When neutral antisite phosphorus on the tellurium sublattice (site 2 of 2) in Y₄SnPTe₂ [P2/m, No. 10] (cell size N_atoms = 32) is calculated with r²SCAN, the density of states within about 0.4 eV of the Fermi level is 0.269 states/eV per atom.
When Ba substituting for Y in tetragonal YC2 [I4/mmm] (1 in 8) is calculated with HSE, the density of states within about 0.4 eV of the Fermi level is 0.226 states/eV per atom.
When a substitutional boron impurity at the carbon site (site 1 of 3) in Zr₆C₅O [C2/m, No. 12] (1 of 20 replaced) is calculated with r²SCAN, the density of states within about 0.4 eV of the Fermi level is 0.201 states/eV per atom.
We ran HSE on a neutral W vacancy (site 1 of 3) in Nb3W3Mo [Cm] (28-atom cell) and found that its density of states within about 0.4 eV of the Fermi level is 0.577 states/eV per atom.
When a neutral Pd vacancy (site 1 of 3) in Sr2Pd4GeAs3 [P-4m2] (30-atom cell) is calculated with DFT-LDA, the density of states within about 0.4 eV of the Fermi level is 0.537 states/eV per atom.
We ran r²SCAN+SOC on Hf2InN [R-3m] and found that its density of states within about 0.4 eV of the Fermi level is 0.358 states/eV per atom.
When P substituting for Se (next to 2 Sc and 4 Y) in YScSe2 [P4/mmm] (1 in 16) is calculated with r²SCAN, the density of states within about 0.4 eV of the Fermi level is 0.582 states/eV per atom.
When a substitutional zinc impurity at the arsenic site (next to 4 Y and 2 Zr) in Y₃ZrAs₄ [Cmmm, No. 65] (1 of 16 replaced) is calculated with HSE (remark: doubtful: the average over energy may be far from the value at the Fermi level itself, and can even change the other way), the density of states within about 0.4 eV of the Fermi level is 0.219 states/eV per atom.
When Ba₄ScPb₃O₁₂ [Im3̄m, No. 229] is calculated with r²SCAN, the density of states within about 0.4 eV of the Fermi level is 0.664 states/eV per atom.
When Ir₁₆Al₁₅Co [Fm3̄m, No. 225] is calculated with r²SCAN+rVV10, the density of states within about 0.4 eV of the Fermi level is 0.195 states/eV per atom, the spin polarisation near the Fermi level is -0.93 % and the largest spin moment on one atom is 2.116 μB.
When BaAgCuSb₂ [P4/nmm, No. 129] is calculated with HISS, the density of states within about 0.4 eV of the Fermi level is 0.274 states/eV per atom.
We ran GGA-PBEsol on a substitutional phosphorus impurity at the selenium site (next to 1 Ga and 3 V) in V₃CoGaSe₈ [R3m, No. 160] (1 of 16 replaced) (remark: doubtful: the average over energy may be far from the value at the Fermi level itself, and can even change the other way) and found that its density of states within about 0.4 eV of the Fermi level is 0.542 states/eV per atom and its spin polarisation near the Fermi level is -4.69 %.
When a neutral vacancy on the nitrogen sublattice (site 3 of 3) in Hf₃CN₂ [P4/mmm, No. 123] (cell size N_atoms = 48) is calculated with optB88-vdW, the density of states within about 0.4 eV of the Fermi level is 0.242 states/eV per atom.
When HfSnS₂Te₂ [P3m1, No. 156] is calculated with r²SCAN+rVV10, the density of states within about 0.4 eV of the Fermi level is 0.182 states/eV per atom.
When Nb₂Au [I4/mcm, No. 140] is calculated with v2-sregTM, the density of states within about 0.4 eV of the Fermi level is 1.025 states/eV per atom.
When TiSb₃P [Pm, No. 6] is calculated with vdW-DF-cx, the density of states within about 0.4 eV of the Fermi level is 0.626 states/eV per atom.
When Ga substituting for Ge (5-fold site) in Ca2Zn4AlGe3 [P-4m2] (1 in 12) is calculated with HSE, the density of states within about 0.4 eV of the Fermi level is 0.167 states/eV per atom.
We ran GGA-PBEsol on a substitutional zirconium impurity at the tantalum site (site 1 of 2) in Ta₄W₅Mo [P4/mmm, No. 123] (1 of 16 replaced) and found that its density of states within about 0.4 eV of the Fermi level is 0.612 states/eV per atom.
We ran GGA-PBEsol on HfCu₂Ni [Pmn2₁, No. 31] and found that its density of states within about 0.4 eV of the Fermi level is 0.518 states/eV per atom and its energy of mixing from HfNi3 and HfCu3 in the Pmmn structure is 0.855 meV/atom.
When a substitutional aluminum impurity at the silicon site in V₃C₂Si [P6₃/mmc, No. 194] (1 of 8 replaced) is calculated with r²SCAN+SOC, the density of states within about 0.4 eV of the Fermi level is 0.635 states/eV per atom.
We ran r²SCAN on SrCuGe [P6̄m2, No. 187] (remark: doubtful) and found that its density of states within about 0.4 eV of the Fermi level is 0.517 states/eV per atom.
We ran r²SCAN+SOC on CaLa₂Zn₃ [P4/mmm, No. 123] and found that its density of states within about 0.4 eV of the Fermi level is 0.774 states/eV per atom.
When neutral antisite titanium on the hafnium sublattice in HfTiMo₂N₂ [Pm, No. 6] (cell size N_atoms = 24) is calculated with HSE, the density of states within about 0.4 eV of the Fermi level is 0.355 states/eV per atom.
When a neutral vacancy on the strontium sublattice in SrPdIn [P31m, No. 157] (cell size N_atoms = 27) is calculated with HSE, the density of states within about 0.4 eV of the Fermi level is 0.450 states/eV per atom.